According to hybrid DFT (HSE06), tetragonal InAlPoTe4 (I-4, tetragonal) has a calculated Eg^dir of 2.05 eV.

At the r²SCAN+U level, rhombohedral NiZrCl6 (R-3, rhombohedral) shows a calculated Eg^dir of 2.91 eV.

At the hybrid DFT (HSE06) level, tetragonal Ba2HfReO6 (P4/mmm, tetragonal) shows a calculated Eg^dir of 2.96 eV and a crystallographic density Dx of 8.82 g cm⁻³.

According to hybrid DFT (HSE06), cubic Ba2LaNbO6 (Fm-3m, cubic) has a calculated Eg^dir of 4.55 eV.

According to PBE0, CdClF (P4/nmm) has a calculated Eg^dir of 4.94 eV, a crystallographic density Dx of 5.02 g cm⁻³ and an energy above the convex hull of competing phases of 103 meV atom⁻¹.

According to r²SCAN+U, LiFe2NbO6 (R3) has a calculated Eg^dir of 2.85 eV.

According to hybrid DFT (HSE06), cubic double perovskite Cs2NaLaBr6 has a calculated Eg^dir of 5.53 eV.

According to hybrid DFT (HSE06), PbSc2Se4 (Cmcm) has a calculated Eg^dir of 1.95 eV.

At the hybrid DFT (HSE06) level, IrTeI (P21/c) shows a calculated Eg^dir of 1.10 eV.

At the hybrid DFT (HSE06) level, half-Heusler NbRhSn shows a calculated Eg^dir of 1.55 eV.

At the hybrid DFT (HSE06) level, NaGaO2 (Pna21) shows a calculated Eg^dir of 4.66 eV.

At the hybrid DFT (HSE06) level, monoclinic Cd5(BO3)3Cl (Cm, monoclinic) shows a calculated Eg^dir of 3.63 eV.

According to DFT (r2SCAN), antiperovskite Ca3PbO (Pm-3m) has a calculated Eg^dir of 0.19 eV.

At the DFT (r2SCAN) level, KHSeO3 (P-1) shows a calculated Eg^dir of 4.97 eV.

At the r²SCAN+U level, Na2NiRhO6 (C2/c) shows a calculated Eg^dir of 1.00 eV.

According to hybrid DFT (HSE06), orthorhombic RbBiO3 (Cmcm, orthorhombic) has a calculated Eg^dir of 1.98 eV.

At the r²SCAN+U level, orthorhombic Li4Fe2Ti2O9 (Cmmm, orthorhombic) shows a calculated Eg^dir of 2.52 eV.

According to hybrid DFT (HSE06), TlMg2Br6 (P-1) has a calculated Eg^dir of 1.95 eV.

According to hybrid DFT (HSE06), Tl2BrCl (Amm2) has a calculated Eg^dir of 2.80 eV.

According to hybrid DFT (HSE06), RbTl3Te4 (C2) has a calculated Eg^dir of 0.46 eV.

At the hybrid DFT (HSE06) level, triclinic LiZnHB2O5 (P1, triclinic) shows a calculated Eg^dir of 6.21 eV, a crystallographic density Dx of 3.04 g cm⁻³ and an energy above the convex hull of competing phases of 55 meV atom⁻¹.

At the hybrid DFT (HSE06) level, hexagonal TlLuS2 (P63/mmc, hexagonal) shows a calculated Eg^dir of 2.90 eV.

At the hybrid DFT (HSE06) level, tetragonal HfBr2F2 (P4/mmm, tetragonal) shows a calculated Eg^dir of 3.92 eV.

According to r²SCAN+rVV10, Li3BN2 (P42/mnm) has a calculated Eg^dir of 4.55 eV.